First-principles data

[HSE06 + SOC] niobium aluminum carbide Nb4AlC3 (space group P63/mmc): ratio of c-axis electrical conductivity to relaxation time at 300 K without doping = 93 ×10¹⁸ per Ω m s, ratio of c-axis electrical conductivity to relaxation time at 600 K without doping = 95 ×10¹⁸ per Ω m s, ratio of c-axis electrical conductivity to relaxation time at 900 K without doping = 97 ×10¹⁸ per Ω m s
[r²SCAN] La2Rh3IrSi4 (space group P-4m2): electric field gradient (EFG) V_zz at iridium nuclei = 7.13 ×10²¹ V/m², Ir-site field-gradient asymmetry parameter = 0.00
[HSE] francium potassium zinc fluoride Fr2KZnF6 (space group Fm-3m): highest Zn on-site moment magnitude within atom-centered spheres = 0.29 μ_B, highest F on-site moment magnitude within atom-centered spheres = 0.12 μ_B
[r2SCAN+rVV10 with HSE06 band edges] ZnMoTeO6 (space group P21212), Fe on Zn's site: charge-state transition level (3+/2+) referenced to the VBM = 0.13 eV, charge-state transition level (2+/+) referenced to the VBM = 0.37 eV
[r2SCAN + SOC] CoRh6Pt (space group C2/m): anisotropy constant K = 0.84 MJ/m³, MCA energy = 0.57 meV per magnetic atom
[r2SCAN+rVV10 and r2SCAN] chalcopyrite GaSb0.5As0.5: hole-polaron mass m_pol = 0.30 m₀
[r²SCAN] iron aluminum silicide FeAl2Si2 (space group C2/m): elastic constant C44 = 101 GPa, elastic constant C55 = 86.1 GPa, elastic constant C66 = 76.7 GPa, elastic constant C15 = -1.4 GPa, elastic constant C25 = 3.9 GPa, elastic constant C35 = 17.9 GPa
[r2SCAN + SOC] Hf3Mn2Fe intermetallic (space group P4/mmm): anisotropy constant K = 5.20 MJ/m³, MCA energy = 1.1 meV per magnetic atom
[r²SCAN] barium calcium iridium oxide Ba3CaIr2O9 (space group P-3m1): electric field gradient (EFG) V_zz at iridium nuclei = -3.33 ×10²¹ V/m², Ir-site field-gradient asymmetry parameter = 0.00
[r²SCAN] Y3Mg2RhIr2Sn (space group Amm2): Rh-site field-gradient asymmetry parameter = 0.19
[r2SCAN + SOC] chromium nitride Cr2N (space group Pbcn): Cr orbital magnetic moment (spin quantization axis along b) = -0.011 μ_B, orbital magnetic moment of chromium with spins along the a axis = -0.009 μ_B
[r2SCAN+rVV10 with HSE06 band edges] film of orthorhombic Mo2C(010) on chalcopyrite MgGeAs2(101) (remark: this method failed a lab check: a barrier's change between two metals on one substrate): n-type Schottky barrier height = 1.04 eV, p-type Schottky barrier height = 0.47 eV
[r²SCAN] neodymium platinum antimonide NdPtSb (space group P63mc): electric field gradient (EFG) V_zz at platinum nuclei = 28.5 ×10²¹ V/m², Pt-site field-gradient asymmetry parameter = 0.00
[r2SCAN+rVV10] Bi(0001) on a rutile-type TiO2(110) substrate (remark: this method failed a lab check: a work of adhesion's change between two substrates): interfacial work of separation = 0.38 J/m2, work of adhesion W_ad (at most 2γ_metal) = 0.38 J/m2
[r2SCAN+rVV10] BaAuBi (space group I41md), 197Au Mössbauer spectrum: Au quadrupole splitting = 4.11 mm/s, electric field gradient (EFG) V_zz at gold nuclei = 38.8 ×10²¹ V/m², Au-site field-gradient asymmetry parameter = 0.00
[r2SCAN + SOC] FeCo6 intermetallic (space group I4/mmm): orbital contribution to the Fe magnetic moment with spins oriented along the c axis = 0.052 μ_B, orbital magnetic moment of iron with spins along the a axis = 0.052 μ_B